Simulation summary

1. ordered In0.5Ga0.5As (Pmc21), (010) facet, slab thickness = 21.6 Å: DFT-HSE06 electron affinity 4.13 eV
2. TiNb3 (P4/mmm): rVV10 near-Fermi-level density of states (DOS, window half-width ≈ 0.4 eV) 1.575 states/eV per atom